the exchange reaction Pt(CH3)2(CO)2(g) + BH3(g) → PtH(CH3)(CO)2(g) + BH2CH3(g) was studied in CCSD(T)//ωB97X-D3(BJ) (remark: not checked against measurements; its basis overbinds saddles with such heavy atoms, so the barrier is probably too low), where its activation enthalpy at 298 K (from separated reactants, singlet path) equals 3.6 kJ/mol.
C(i) in bixbyite dysprosium oxide was studied in DFT-r2SCAN (remark: this charge state isn't settled), where its distance from the C atom to its nearest neighbour, O (charge +4) equals 1.29 Å, its distance from the C atom to its nearest neighbour, O (charge +3) equals 1.36 Å, its distance from the C atom to its nearest neighbour, O (charge +2) equals 1.31 Å and its distance from the C atom to its nearest neighbour, O (charge 0) equals 1.31 Å.
Within binary-encounter-Bethe (BEB) theory on Hartree-Fock orbitals with an ωB97M-V threshold, gaseous ZrCl2(OiPr) (name: dichloro(isopropoxo)zirconium) (remark: not checked against measurements; Hartree-Fock's electronic state may differ from DFT's) is found to have a total electron-impact ionization cross section at 8 eV of 0.108 Å², a total electron-impact ionization cross section at 10 eV of 0.403 Å², a total electron-impact ionization cross section at 12 eV of 0.656 Å², a total electron-impact ionization cross section at 15 eV of 2.41 Å², a total electron-impact ionization cross section at 20 eV of 6.77 Å² and a total electron-impact ionization cross section at 30 eV of 12.9 Å².
The etch step (*Si)Ge(OH)3 → *Si(OH) + Ge(OH)2(g) (Ge(OH)2 leaving) on Si(111), with one H on each top Si atom (1.15 nm² cell) was studied in ωB97M-V//r2SCAN+rVV10 (remark: r2SCAN+rVV10 missed its lab check on barriers), where its activation barrier equals 1.12 eV and its reverse barrier (from the adsorbed products) equals 1.20 eV.
Bi2CuZr6 [P-62m, hexagonal] (at the r2SCAN equilibrium geometry) was studied in LAK + Boltzmann transport with a constant mean free path (remark: not checked against measurements), where its transverse orbital magnetoresistance Δρ/ρ (averaged over three axes, with field times mean free path at 100 T nm) equals 0.94 %, its transverse orbital magnetoresistance Δρ/ρ (averaged over three axes, with field times mean free path at 1000 T nm) equals 33 %, its longitudinal orbital magnetoresistance Δρ/ρ (averaged over three axes, with field times mean free path at 100 T nm) equals 0.45 % and its longitudinal orbital magnetoresistance Δρ/ρ (averaged over three axes, with field times mean free path at 1000 T nm) equals 16 %.
a 2-atom Rh cluster on the bare, p(2×2)-reconstructed Ge(100) surface with buckled dimers (best structure found, including reacted configurations) was studied in r2SCAN+rVV10 (remark: this method missed its lab check; may include a change of the surface itself; an atom lies within the surface; it reacts with the surface, and a lower structure may well be missing), where its energy per atom relative to the bulk metal equals 0.36 eV and its binding energy per atom against free atoms (positive if bound) equals 5.43 eV.
Within LAK on r2SCAN geometries, the 24 In atoms in amorphous InGaZnO4 of low density (5.53 g/cm³) (defect-free, quenched sample 5) (remark: such values missed their lab check, which had only other elements; a learned potential made the glass) is found to have a mean size of the quadrupole coupling C_Q of ¹¹⁵In (over all) of 200 MHz, a mean size of the quadrupole coupling C_Q of ¹¹⁵In (over the 12 bonded to 5 O) of 218 MHz and a mean size of the quadrupole coupling C_Q of ¹¹⁵In (over the 11 bonded to 6 O) of 173 MHz.
Within r2SCAN on r2SCAN+rVV10 geometries, intact adsorbed pyridine on bare Ir(111) (coverage 0.98 per nm²) is found to have a work function with the adsorbate of 4.63 eV.
Within r2SCAN-D4//rev-vdW-DF2, the sublimation Al2(OtBu)6(s) → Al2(OtBu)6(g) (molecular crystal, space group P-1, 1 formula unit per primitive cell, hypothetical packing copied from the In analogue, an ordered model of a disordered crystal) (remark: the same calculation in rev-vdW-DF2 missed its lab check on differences between like compounds) is found to have a static sublimation energy (no vibrations) of 116.2 kJ/mol, a sublimation enthalpy at 298 K of 113.0 kJ/mol and a D4 dispersion part of the static sublimation energy of 90.6 kJ/mol.
a neutral Mg atom interacting with a neutral Ta atom in vacuum (lowest electronic state found, head-on collision, vs. center-of-mass energy) was studied in scalar-relativistic LDA (remark: not checked against measurements), where its distance of closest approach (at 300 eV) equals 0.756 Å, its distance of closest approach (at 1000 eV) equals 0.537 Å and its distance of closest approach (at 3000 eV) equals 0.3709 Å.
Within PBEsol (partly with r2SCAN force constants) + T-matrix and Boltzmann transport, Cd(Al) in sapphire (alumina) (defect charge -1, conc. 1E20 cm-3, w/o free-carrier scattering, directional avg.) (remark: the same calculation in r2SCAN missed its lab check on dopants that give free carriers; the defect's scattering is probably a little low; may not be converged in the phonon mesh) is found to have a lattice thermal conductivity at 200 K of 41.4 W/(m K), a lattice thermal conductivity at 400 K of 19.6 W/(m K) and a lattice thermal conductivity at 600 K of 13.5 W/(m K).
An In atom (bonded to 5 O; 3.82 Å from the defect) at an O vacancy (charge 0; the missing O was bonded to 4 In; nearest metals In at 1.7 Å, In at 1.9 Å, In at 2.4 Å, In at 2.7 Å and In at 3.5 Å) in amorphous In-Ga-Zn oxide (In:Ga:Zn = 4:1:1) was studied in LAK on r2SCAN geometries (remark: such values missed their lab check, which had only other elements; a learned potential made the glass), where its quadrupole coupling C_Q of ¹¹⁵In equals -118 MHz.
An O atom (bonded to 1 In and 2 Ga at 1.87 to 2.13 Å) in amorphous mixed oxide of indium, gallium and zinc in the atomic proportions 1:2:1 (defect-free, melt-quenched sample 1) was studied in HSE06 on r2SCAN geometries (remark: such values missed their lab check; a learned potential made the glass), where its quadrupole coupling C_Q of ¹⁷O equals 7.21 MHz.
Within DFT-r2SCAN, a Zn atom (neighbours O at 1.91, 1.94, 2.00 and 2.13 Å; nearest metal Zn at 2.77 Å; 5.2 Å from the defect) at an O vacancy (charge +1; the missing O was bonded to 1 Ga and 3 Zn; nearest metals Ga at 1.9 Å, Zn at 2.5 Å, Zn at 2.6 Å, Zn at 2.7 Å and Ga at 3.6 Å) in a-Ga-Zn-O (cation ratio Ga:Zn = 1:1) (remark: a learned potential made the glass; this form is never the stable one in HSE06) is found to have a net s spin on the atom (in its PAW sphere) of 0.002 electrons, a net p spin on the atom (in its PAW sphere) of 0.002 electrons and a net d spin on the atom (in its PAW sphere) of 0.002 electrons.
Within DFT-r2SCAN, Ba-substituted m-phase ZrO2 (P21/c) with a Ba cation fraction of 3.12% and a compensating O-vacancy fraction of 1.56% (lattice-matched to the polar phase's (111) plane under +3% biaxial strain, own minimum-energy orientation, cation disorder from a single Zr31BaO63 SQS) (remark: not checked against measurements) is found to have a shortest edge of the pseudocubic cell of 5.026 Å, a middle edge of the pseudocubic cell of 5.207 Å and a longest edge of the pseudocubic cell of 5.382 Å.
Within HSE06 on r2SCAN+rVV10 geometries, the Al_Hf–V_O complex at the head-to-tail 90° (011) domain wall in orthorhombic Pca21 HfO2 (a twin that exchanges b and c, by the operation (a,c,b), charge +1, defect at (0, 0, 0) and (0.25, -0.25, -0.25) of the non-polar parent's cell, 3-fold O site, one defect per 74 Å² of wall, wall moving with oxygen staying in its cation tetrahedron) (remark: not checked against measurements) is found to have a barrier for the same area of wall without the defect of 0.060 eV.
electron-impact dissociative attachment of CH3CHF gas forming CH3CH and F⁻ (parent molecule: 1-fluoroethyl radical) was studied in PBE0-D3(BJ)//ωB97X-D3(BJ) (remark: not checked against measurements; a ground state's spin is unsure), where its thermochemical threshold energy at 0 K equals 1.94 eV.
A recoiling C atom in SiC [P63mc] (4H polytype, on one of the polytype's inequivalent sites, bonded to 4 Si, 192-atom cell at 0 K, kicked along [0.59 -1 0.41 -0.04], 34° from pointing at a bonded neighbour, on a line that passes 0.4 Å from the C atom 3.0 Å ahead) was studied in r2SCAN molecular dynamics (remark: not checked against measurements), where its energy stored in the relaxed damage (after a recoil of 29.7 eV) equals 11.96 eV.
Within harmonic transition-state theory on rev-vdW-DF2, Ti(NH2)Cl4* → Ti(HCl)(NH)Cl3* on N/Ti-terminated TiN(100) (remark: this method missed its lab check on barriers) is found to have a log10 of the forward rate constant in s⁻¹ (200 °C) of 0.8, a log10 of the forward rate constant in s⁻¹ (300 °C) of 3.1, a log10 of the forward rate constant in s⁻¹ (400 °C) of 4.7 and a log10 of the backward rate constant in s⁻¹ (300 °C) of 11.8.
Within RPBE ΔSCF on r2SCAN+rVV10 geometries, a C atom (in C8H25MoN4; bonded to 3 H and N; one of 8 alike) of reacted Mo(NMe2)4 (turned into C8H25MoN4 (with H from the slab, on Ru)) on (0001) surface of ruthenium with every fcc hollow occupied by one hydrogen atom (surface coverage 0.99 nm⁻²) (remark: its lab check passed, but had no case like this; other products may be lower) is found to have a core-level C 1s binding energy (from the Fermi level, calibrated to one measured line) of 285.57 eV.
Within B3LYP-D4/C-PCM, the second transition state in the aqueous cleavage of the Si-N bond of Si(OH)2-NH in the ring Si(OH)2NH(SiH2NH)2 (a cluster model of silicon nitride) by water (helped by H3PO4) (3 further explicit waters, etchant at 1 mol/L, associative path; at this point: H transfer) is found to have a Si-N distance (bond to the leaving group) of 1.736 Å and a magnitude of the imaginary frequency of 572 cm-1.
Within DFT-r2SCAN, a Zn atom (bonded to 4 O; 3.60 Å from the defect) at an O vacancy holding one H (charge -1; as H on metal; the missing O was bonded to 1 In, 1 Ga and 1 Zn; nearest metals Ga at 1.8 Å, Zn at 2.1 Å, In at 2.7 Å, In at 3.0 Å and Zn at 3.0 Å) in amorphous mixed oxide of indium, gallium and zinc in the atomic proportions 5:1:6 (remark: such values missed their lab check; a learned potential made the glass; it may ionize in a larger cell; metals trap two of the electrons, and in HSE06 such forms are almost never as stable as charge +1; includes a lasting rearrangement of the glass) is found to have a quadrupole coupling C_Q of ⁶⁷Zn of 25.3 MHz and a field-gradient asymmetry η of 0.81.
Within DFT-r2SCAN, interstitial H at the metastable form of the coincidence interface of NiAl(110) with N-terminated wurtzite AlN(000-1) (most stable interstitial site, one solute atom per 0.93 nm², matched at 8:11 surface cells, rotated by 12.4°, AlN strained by 3.7% and -2.7%) (remark: not checked against measurements; an idealized interface, with no sites tried inside the AlN; the clean interface may be only metastable) is found to have a segregation energy from an interstitial site in bulk NiAl (negative if bound) of -0.79 eV.
A surface Ru atom (bonded to H, 6 Al and 4 Ru; 0.1 Å above the adsorbate-free surface's top heavy atom) beside reacted EtSH (split into C2H5S (on Ru) and H (on Ru)) on clean (110) surface of RuAl (surface coverage 1.00 nm⁻²) was studied in r2SCAN ΔSCF on r2SCAN+rVV10 geometries (remark: its lab check passed, but had no case like this; other products may be lower), where its core-level Ru 3d5/2 binding-energy shift (relative to the substrate's own line) equals -0.05 eV, its initial-state part of the Ru 3d5/2 shift (relative to the substrate's own line) equals 0.04 eV and its final-state (screening) part of the Ru 3d5/2 shift (relative to the substrate's own line) equals -0.09 eV.